Crystal; Space group; Method; Theoretical energy band gap [eV]
Al3ScN4; Pm-3m; revPBE; 2.11
Ta2YLaO8; C2; HSE06@PBE; 5.86